Calculated properties

Compound  Symmetry  Functional  Energy relative to the P21/c structure [meV/atom]
orthorhombic hafnium oxide HfO₂  Pca2₁  DFT (PBE)  26.37